[DFT-LDA] face-centered cubic Ar, external pressure of 6 GPa: calculated band gap = 9.21 eV [lab value: Ar (fcc, Fm-3m) at ambient pressure: band gap 14.2 eV]
[DFT (PBEsol)] Heusler Fe2MnSi, (001) plane strained biaxially by +1.5%: calculated band gap = 0.00 eV
[DFT (PBEsol)] delafossite AlCuO2 (space group R-3m): calculated band gap = 1.87 eV
[HISS] uranium bismuth telluride (UBiTe) (space group P4/nmm): calculated band gap = 0.00 eV
[WC] silver tin bismuth telluride (AgSnBi2Te4) (space group P2/m), external pressure of 4 GPa: calculated band gap = 0.00 eV
[r2SCAN+D3(BJ)] CF5NS2 (space group P-1), (100) plane strained biaxially by +2%: calculated band gap = 3.50 eV
[DFT-LDA] gallium aluminum nitride (GaAl4N5) (space group I4/m), -4.5% [100] uniaxial strain: calculated band gap = 3.09 eV
[TASK] hafnium oxide (HfO2) (space group Pmn2_1), shear strain of +3.38% between the [100] and [010] directions: calculated band gap = 5.16 eV [lab value: unstrained HfO2 (phase not stated): band gap 5.78 eV]
[HSE06 hybrid DFT] Zr-Ti-Cu compound ZrTiCu (space group Cmmm): calculated band gap = 0.00 eV
[DFT (PBEsol)] palladium silicide (Pd3Si4) (space group R-3m), (0001) plane strained biaxially by +2.4%: calculated band gap = 0.00 eV
[HSE06+D3(BJ)] VCu2Te3Se (space group Cm): calculated band gap = 0.00 eV
[HSE06 hybrid DFT] B4As3P (space group P-43m): calculated band gap = 1.94 eV